Computed values

orthorhombic TaNb2 (space group Cmmm) by SCAN+rVV10 (remark: doubtful: it includes the strain energy of another functional's geometry) => heat of formation 0.00 eV per atom